First-principles data

When the band of the rock of CH3 bonded to C (mixed with the rock of CH2 bonded to C and N; the 4th highest in wavenumber of 7 such; 3 modes per cell) at the reacting site after the step O-H* + Hf(NEt2)4 → O-Hf(NEt2)3* + HNEt2 on α-cristobalite SiO2(101) with 4.9 single silanols per nm² (1.6 nm² cell) is calculated with rev-vdW-DF2 (remark: not checked against measurements; the product may have lower forms), the absolute IR intensity A per cell (E-field perpendicular to the surface) is 1.6 km/mol.